Simulation summary

Within r²SCAN+rVV10, a rearranged form of hydroxylated tetragonal SrTiO3(001), SrO-ended, with OH that bridge two Sr and lattice OH, after replacing 3.3 OH per nm² by Cl (1.21 nm² cell) is found to have a mean Bader charge (added Cl bonded to 2 Sr) of -0.79 e and a mean Cl-Sr bond length (added Cl bonded to 2 Sr) of 2.915 Å. The etch step (*Si)(*SiH)Si(OH)2 + H2O(g) → (*Si)Si(OH)3 + *SiH2 (H2O breaking the Si-Si chain bond; once the site has reacted with 1 H2O) on (110) surface of silicon with every outermost atom terminated by a single hydrogen atom (in-plane cell area of 1.25 nm²) was studied in r²SCAN+rVV10, where its Si-O distance at the transition state (a bond that the reaction forms) equals 1.84 Å, its Si-H distance at the transition state (a bond that the reaction forms) equals 1.85 Å, its O-H distance at the transition state (a bond that the reaction breaks) equals 1.16 Å, its Si-Si distance at the transition state (a bond that the reaction breaks) equals 3.06 Å and its lower bound on the transition state's imaginary frequency equals 798 cm-1. a perovskite cell of 8 BaTiO3 units with co-substitution of 2 Ba by La and 2 Ti by Sc (Cm (No. 8), single SQS cell at zero stress, a ≤ b ≤ c in the pseudocubic setting) was studied in DFT-PBEsol (remark: not checked against measurements), where its lattice constant a equals 4.000 Å, its lattice constant b equals 4.000 Å, its lattice constant c equals 4.001 Å, its volume per formula unit equals 64.00 Å³, its mean bond angle at the anions that join octahedra equals 171.3 degrees and its largest deviation of a cell angle from 90° equals 0.3 degrees. Within HISS, a silicon vacancy close to the interface between an Al2O3 overlayer and 4H-SiC(0001) (0.8 Å into the 4H-SiC from interface 1, the Si face, (0001), of 4H-SiC against Al2O3, at a site bonded to 3 C + 1 O, Fermi level at the VBM of 4H-SiC, against Si) (remark: one site in one model; includes a wider rearrangement of the stack; a broken-symmetry spin state; not checked against measurements) is found to have a formation energy (charge -1) of 10.07 eV. Within HSE06-D3(BJ)//r²SCAN+rVV10, the reaction O-H* + ZrCl4 → O-ZrCl3* + HCl (first ligand exchange) on a-InGaZnO4 at a surface coverage of 6.9 OH/nm² (simulation cell of area 1.16 nm²) (remark: one patch of a glass that a learned potential made; other bonds change too) is found to have a calculated gap of the thin slab with its surface states (at the transition state) of 3.33 eV, a calculated gap of the thin slab with its surface states (after the step, with any gaseous product gone) of 3.34 eV, a highest occupied level of the slab (after the step, with any gaseous product gone, relative to vacuum) of -7.90 eV and a lowest unoccupied level of the slab (after the step, with any gaseous product gone, relative to vacuum) of -4.57 eV. Nb diffusing by the vacancy mechanism in IrSi (Pnma) (Ir sublattice, paired with V_Ir, lattice parameters b < a < c) was studied in DFT-r2SCAN, where its Bader charge of Nb (at the transition state) equals 1.08 e, its magnetic moment of Nb (at the transition state) equals 0 μB, its relaxation volume (at the transition state) equals 5.5 Å³, its shortest Nb-Si distance (at the transition state) equals 2.52 Å and its shortest Nb-Ir distance (at the transition state) equals 2.86 Å. Within DFT-r2SCAN, an H atom (neighbours In at 1.78 Å (which has 4 O); nearest O at 2.49 and 2.62 Å) at an O vacancy holding one H (charge -1; as H on metal; the missing O was bonded to 2 In and 1 Ga; nearest metals In at 1.6 Å, Ga at 2.4 Å, In at 2.4 Å, Ga at 2.8 Å and Zn at 3.1 Å) in amorphous mixed oxide of indium, gallium and zinc in the atomic proportions 2:3:1 (remark: such values missed their lab check, which had only other elements; a learned potential made the glass; metals trap two of the electrons, and in HSE06 such forms are almost never as stable as charge +1) is found to have a quadrupole coupling C_Q of ²H of 0.043 MHz and a field-gradient asymmetry η of 0.30. monolayer boron phosphide on a polar monolayer of CuInP2Se6 (2×2 on 1×1 cells, the polar layer strained to fit, the polar layer's dipole away from boron phosphide, which lies on its side without the Cu) was studied in rev-vdW-DF2 (remark: not checked against measurements), where its valence band offset (boron phosphide's edge minus the polar layer's) equals 0.398 eV, its valence band edge of boron phosphide relative to the vacuum below the polar layer equals -5.132 eV, its conduction band offset (boron phosphide's edge minus the polar layer's) equals 0.456 eV and its conduction band edge of boron phosphide relative to the vacuum below the polar layer equals -4.201 eV. A W-on-Zn substitution (W_Zn) in Zn4SeS3 (P-43m) (atomically ordered alloy) was studied in DFT-r2SCAN, where its distance from the W atom to its nearest neighbour, S (charge +2) equals 2.33 Å, its displacement of the W atom from the lattice site (charge +2) equals 0.01 Å, its distance from the W atom to its nearest neighbour, S (charge 0) equals 2.36 Å and its displacement of the W atom from the lattice site (charge 0) equals 0.01 Å. Within r²SCAN ΔSCF on r²SCAN+rVV10 geometries, a surface O atom (bonded to H and 2 Hf; donating an H bond to O; 0.3 Å below the adsorbate-free surface's top heavy atom) beside reacted HBr (split into Br (on Hf) and H (on O)) on hydroxylated monoclinic HfO2(001), with 7.6 bridging OH per nm² (coverage 0.95 per nm²) (remark: its lab check passed, but had no case like this; other products may be lower) is found to have a core-level O 1s binding energy (from the vacuum level of the adsorbate-free surface, calibrated to one measured line) of 536.23 eV, a core-level O 1s binding-energy shift (relative to the substrate's own line) of 0.93 eV, an initial-state part of the O 1s shift (relative to the substrate's own line) of 0.13 eV and a final-state (screening) part of the O 1s shift (relative to the substrate's own line) of 0.80 eV. Within rev-vdW-DF2, c-C(O)CH2CH2CHCHCH2CH2CH/Pt(111) is found to have a net Bader charge on the adsorbate of -0.01 e, a work function change on adsorption (one adsorbate per 1.29 nm²) of -1.36 eV and a highest harmonic wavenumber of the adsorbate of 3038 cm-1. O at a vacancy of Au near Au on Al's site in AuAl2 (Fm-3m) was studied in DFT-r2SCAN, where its distance from the O defect atom to the nearest Au site of the perfect lattice equals 1.39 Å.